Formula	Symmetry	System	Functional	Remark	Result
(0001) Sn surface	P6<sub>3</sub>/mmc	3.8 Å slab, dangling bonds saturated with H	DFT-r2SCAN	-	conduction band minimum below the vacuum level 4.14 eV
LuLaPt<sub>2</sub>Bi<sub>2</sub>	R3m	Pb atom occupying a Bi lattice site (4-fold site), dopant: Pb, 12.5%	DFT-PBE	-	unit-cell edge length a 4.801 Å; lattice parameter c 23.91 Å; average distance from the dopant site to its 4 nearest neighbors 2.889 Å; per-atom volume change ΔV/V<sub>0</sub> 0.120 %
Ga3Al2P4As	Imm2	(100) surface, 3.9 Å film	HSE06@PBE	-	ionization potential 6.17 eV
(010) BiInS<sub>3</sub> surface	P2<sub>1</sub>/m	thickness t = 5.8 Å	DFT-PBEsol	-	specific surface energy 0.54 J/m2
Hf<sub>2</sub>SeS<sub>3</sub>	Cm	-	PBE+D3(BJ)	-	directional harmonic mean hole mass ⟨1/m<sub>h</sub>*⟩⁻¹ 0.391 m_0; ΔE<sub>mix</sub> vs. P-3m1 HfS<sub>2</sub> and P-3m1 HfSe<sub>2</sub> 1.514 meV per atom
(010) PtNiGeSi surface	P2<sub>1</sub>/m	thickness t = 5.4 Å	DFT-PBE	-	N(E) within ~0.2 eV of E<sub>F</sub> 0.570 states/eV per atom
SiGe	Imm2	neutral antisite Si on the Ge sublattice (site 5 of 5), Si-rich environment, 30 atoms per supercell	DFT-PBE	doubtful: it includes the strain energy of another functional's geometry	formation energy 0.00 eV
perovskite KBiO<sub>3</sub>	-	-	DFT-r2SCAN	doubtful	N(E) within ~0.4 eV of E<sub>F</sub> 0.223 states/eV per atom
zinc-blende GaAs	F-43m	Si substituting for Ga, 1 in 16	DFT-PBE	-	unit-cell edge length a 5.779 Å; average distance from the dopant site to its 4 nearest neighbors 2.443 Å; per-atom volume change ΔV/V<sub>0</sub> 0.568 %
ReTe<sub>2</sub>	Pa-3	-	PET-OMAD-S (machine-learned potential)	-	average volume per atom 22.8 Å3/atom
Sc3Al2N5	Immm	-	DFT-PBEsol	-	ΔE<sub>f</sub> -1.68 eV per atom
hexagonal InGaO3	P63/mmc	neutral Ga vacancy, 30-atom cell	DFT-PBEsol	-	total magnetic moment per cell 2.999 Bohr magnetons; largest local magnetic moment (spin contribution) 0.422 Bohr magnetons